{"formula": "Os₂TaAl", "sg": "Fm3̄m", "xc": "the RPA on formation and cohesion (on r2SCAN's orbitals)", "formation energy E_f at the RPA level [eV/atom]": -0.58, "atomisation energy per atom within the random phase approximation (RPA) [eV/atom]": 7.75}
{"formula": "barium iodide", "sg": "Fm3̄m", "xc": "the RPA on formation and cohesion (on r2SCAN's orbitals)", "formation energy E_f at the RPA level [eV/atom]": -2.09, "atomisation energy per atom within the random phase approximation (RPA) [eV/atom]": 3.47, "lab value": "BaI2 (Pnma): formation enthalpy = -605 kJ/mol (298 K), cohesive energy = 237 kcal/mol"}
{"formula": "B2N2Se", "sg": "P1", "xc": "the RPA on formation and cohesion (on r2SCAN's orbitals)", "formation energy E_f at the RPA level [eV/atom]": -1.01, "atomisation energy per atom within the random phase approximation (RPA) [eV/atom]": 5.63}
{"formula": "Pt3Ge2", "sg": "Cmcm", "xc": "the RPA on formation and cohesion (on r2SCAN's orbitals)", "formation energy E_f at the RPA level [eV/atom]": -0.41, "atomisation energy per atom within the random phase approximation (RPA) [eV/atom]": 5.30}
{"formula": "Sc₆ReAs₂", "sg": "P6̄2m", "xc": "the RPA on formation and cohesion (on r2SCAN's orbitals)", "remark": "from grey As", "formation energy E_f at the RPA level [eV/atom]": -0.77}
{"formula": "Ta3Ru5", "sg": "Cmmm", "xc": "the RPA on formation and cohesion (on r2SCAN's orbitals)", "formation energy E_f at the RPA level [eV/atom]": -0.33, "atomisation energy per atom within the random phase approximation (RPA) [eV/atom]": 7.47}
{"formula": "hexagonal Pd₂Ge", "xc": "the RPA on formation and cohesion (on r2SCAN's orbitals)", "formation energy E_f at the RPA level [eV/atom]": -0.56, "atomisation energy per atom within the random phase approximation (RPA) [eV/atom]": 4.23}
{"formula": "SnTeS₄", "sg": "P2/m", "xc": "the RPA on formation and cohesion (on r2SCAN's orbitals)", "remark": "from white Sn", "formation energy E_f at the RPA level [eV/atom]": -0.18}
{"formula": "CsAg", "sg": "I4₁md", "xc": "the RPA on formation and cohesion (on r2SCAN's orbitals)", "formation energy E_f at the RPA level [eV/atom]": 0.11}
{"formula": "LiSc2O3", "sg": "Immm", "xc": "the RPA on formation and cohesion (on r2SCAN's orbitals)", "formation energy E_f at the RPA level [eV/atom]": -3.17, "atomisation energy per atom within the random phase approximation (RPA) [eV/atom]": 5.95}
{"formula": "Y₃In₂", "sg": "P4/mbm", "xc": "the RPA on formation and cohesion (on r2SCAN's orbitals)", "remark": "from fcc In", "formation energy E_f at the RPA level [eV/atom]": -0.44}
{"formula": "Mg₉SiSb₂N₂", "sg": "P3̄m1", "xc": "the RPA on formation and cohesion (on r2SCAN's orbitals)", "formation energy E_f at the RPA level [eV/atom]": -0.55, "atomisation energy per atom within the random phase approximation (RPA) [eV/atom]": 2.82}
{"formula": "Pd₂SnS₁₂", "sg": "P1", "xc": "the RPA on formation and cohesion (on r2SCAN's orbitals)", "remark": "from white Sn", "formation energy E_f at the RPA level [eV/atom]": -0.17}
{"formula": "La₃Ga₂P", "sg": "Cmmm", "xc": "the RPA on formation and cohesion (on r2SCAN's orbitals)", "formation energy E_f at the RPA level [eV/atom]": -0.93}
{"formula": "BeSiAsP", "sg": "Cc", "xc": "the RPA on formation and cohesion (on r2SCAN's orbitals)", "remark": "from grey As", "formation energy E_f at the RPA level [eV/atom]": -0.40}
{"formula": "Be₄AlC₂N", "sg": "P6₃mc", "xc": "the RPA on formation and cohesion (on r2SCAN's orbitals)", "formation energy E_f at the RPA level [eV/atom]": -0.61, "atomisation energy per atom within the random phase approximation (RPA) [eV/atom]": 4.98}
{"formula": "ZB indium arsenide", "xc": "the RPA on formation and cohesion (on r2SCAN's orbitals)", "remark": "from grey As", "formation energy E_f at the RPA level [eV/atom]": -0.31, "lab value": "formation enthalpy = -58.6 kJ/mol (298 K)"}
{"formula": "C15b ZrCu₅", "xc": "the RPA on formation and cohesion (on r2SCAN's orbitals)", "remark": "from hcp Zr", "formation energy E_f at the RPA level [eV/atom]": -0.13}
{"formula": "Ti4CO4", "sg": "C2/m", "xc": "the RPA on formation and cohesion (on r2SCAN's orbitals)", "remark": "from hcp Ti", "formation energy E_f at the RPA level [eV/atom]": -2.55}
{"formula": "NiIn₂", "sg": "Fm3̄m", "xc": "the RPA on formation and cohesion (on r2SCAN's orbitals)", "remark": "from fcc In", "formation energy E_f at the RPA level [eV/atom]": -0.16}
{"formula": "ZrTi₃C₂", "sg": "P3̄m1", "xc": "the RPA on formation and cohesion (on r2SCAN's orbitals)", "remark": "from hcp Zr and hcp Ti", "formation energy E_f at the RPA level [eV/atom]": -0.63}
{"formula": "RbCaScS₃", "sg": "P2₁/m", "xc": "the RPA on formation and cohesion (on r2SCAN's orbitals)", "formation energy E_f at the RPA level [eV/atom]": -2.12}
{"formula": "α-lanthanum metaborate", "xc": "the RPA on formation and cohesion (on r2SCAN's orbitals)", "formation energy E_f at the RPA level [eV/atom]": -2.99}
{"formula": "Cu₃As₂", "sg": "P4̄2₁m", "xc": "the RPA on formation and cohesion (on r2SCAN's orbitals)", "formation energy E_f at the RPA level [eV/atom]": 0.06, "atomisation energy per atom within the random phase approximation (RPA) [eV/atom]": 3.02}